{"compound": "UO2(OH)2·H2O", "space_group": "Pnc2", "method": "r2SCAN+rVV10", "DOS effective mass md* for holes [m₀]": 7.77, "VB1–VB2 splitting at the VBM [eV]": 0.09, "smallest energy separation to the next band among states near the valence band maximum [eV]": 0.00}